Computed values

- α-cristobalite SiO2(101) with 4.9 single silanols per nm², band of the O-H stretch of hydrogen-bonded OH bonded to Si (the lower in wavenumber of 2 such; one mode per cell) at the reacting site after the step Ru(chd)(CO)3 → Ru(chd)(CO)2* + CO (chd = 1,3-cyclohexadiene), 1.6 nm² cell: r2SCAN+rVV10 (remark: the product may have lower forms) d_avg of the bonds involved in the stretching mode 0.968 Å, Cartesian interatomic force constant along the bond 46.4 eV/Å², length of the H···O hydrogen bond 1.94 Å
- dimerized Si(100) slab (2×1 reconstruction, one terminal H per dimer atom), band of the C-C stretch of CH2 bonded to C and Si (mixed with the rock of CH3 bonded to C; wag of CH2 bonded to C and Si; the higher in wavenumber of 2 such; one mode per cell) at the reacting site after the step Si-H* + Si(nPr)Cl3 → Si-Si(nPr)Cl2* + HCl, 1.2 nm² cell: r2SCAN+rVV10 (remark: the product may have lower forms) d_avg of the bonds involved in the stretching mode 1.532 Å, Cartesian interatomic force constant along the bond 16.7 eV/Å², portion of the band attributable to the stated motion 38 %
- hydroxylated monoclinic HfO2(-111), with 2.3 terminal OH and 2.3 bridging OH per nm², band of the Al-C stretch of CH3 bonded to Al (mixed with the skeletal bend at Al bonded to two C and two O; rock of CH3 bonded to Al; one mode per cell) at the reacting site after the step O-H* + AlMe3 → O-AlMe2* + CH4, 1.3 nm² cell: rev-vdW-DF2 (remark: the product may have lower forms) d_avg of the bonds involved in the stretching mode 1.963 Å
- (2×2)-O/Ru(0001), 0.25 ML in hcp hollow sites, band of the antisymmetric C-H stretch of CH3 bonded to N (the higher in wavenumber of 2 such; 9 modes per cell) at the reacting site after the step Ti(NMe2)4 → Ti(NMe2)3* + NMe2*, 1.0 nm² cell: DFT-PBEsol (remark: the product may have lower forms) d_avg of the bonds involved in the stretching mode 1.106 Å